Simulation summary

Crystal & Symmetry & Case & Functional & Remark & Result \\
\hline
C on O's site with added H near the interface of amorphous Al2O3 on amorphous InGaZn4O7 & - & 6.6 Å into the amorphous InGaZn4O7 from interface 1 & HISS & one site in one model; one charge is only metastable; the glass itself may hold the carrier; the passivant doesn't stay bonded at the defect; includes a wider rearrangement of the stack; an unsure charge correction; its depth differs with its charge; the same calculation in HSE06 missed its lab check & Fermi level above the amorphous InGaZn$_{4}$O$_{7}$ VBM at which charge states +5 and +4 have equal formation energy 4.01 eV \\
RuSi & Pm-3m & hydrostatic tensile loading & r²SCAN & past the first instability in r2SCAN & dilatation (V − V$_{0}$)/V$_{0}$ at mean linear strain ε$_{m}$ = 18% 64.3 % \\